DFT results

crystal, space group, method, remark, lowest plasmon energy for the electric field along the most conductive direction or averaged over directions [eV]
Ir3Te2Se6, R-3, "r2SCAN, for the best-conducting or the mean polarisation", above a zero of ε1 at 0.62 eV that is too damped to count, 21.50